DFT results

optB88-vdW predicts that the (001) face of monoclinic ZnSnO₃ (zinc metastannate) (C2/m, No. 12) (12.0 Å film) has a conduction band minimum below the vacuum level of 6.33 eV. rVV10 predicts that a neutral Cr-site vacancy (site 2 of 2) in rhombohedral Cr₂GeSiTe₆ (R3, No. 146) (30-atom cell) has an average outward breathing displacement of the defect's nearest neighbours of 0.094 Å and a maximum host-atom displacement of 0.119 Å. PBE predicts that a neutral Sn vacancy in a sheet of ZrSnTe4 (36-atom cell, from the pure elements) has a formation enthalpy of 1.30 eV. HSE06 predicts that Mg2SiSe6S (R3) has a calculated energy gap of 1.71 eV. PBE gives orthorhombic Al₄GaP₅ (Imm2, No. 44) a calculated energy gap of 1.63 eV. PBE gives the (010) face of orthorhombic IrMoO₅ (Amm2, No. 38) (7.9 Å film) a near-Fermi-level density of states (DOS, window half-width ≈ 0.2 eV) of 0.328 states/eV per atom. PBEsol predicts that the (10-10) face of hexagonal AlInO₃ (P6₃/mmc, No. 194) (11.3 Å film) has a calculated lowest direct bandgap of 1.450 eV. MACE-MPA-0 (machine-learned potential) predicts that tetragonal BLaNNi (P4/nmm, No. 129) has a ΔEf of -1.00 eV atom⁻¹. LDA predicts that a neutral N-site vacancy in orthorhombic BN (boron nitride) (Cmc2₁, No. 36) (under +1% of biaxial strain in the (11-20) plane, 32-atom cell, N-rich) (remark: doubtful: it includes the strain energy of another functional's geometry) has a formation enthalpy of 8.63 eV. PBEsol gives the (010) surface of Ta2VC3 (Immm) (6.5 Å film) a surface formation energy of 1.71 J/m². PBEsol predicts that Cu substituting for Cd (next to 1 S and 3 Se) in Cd2Zn4S5Se (P3m1) (1 in 6) has a lattice parameter along the a axis of 3.867 Å, a unit-cell parameter c of 19.38 Å, an average distance from the impurity site to the 4 nearest atoms of 2.311 Å and a ΔV/V (per-atom volumes) of -2.147 %. HSE06@PBE predicts that BiSbAs2SeTe5 (Cm) (remark: doubtful: the step to a band edge, which was taken from another method's bands, may not hold here) has a calculated energy gap of 0.00 eV.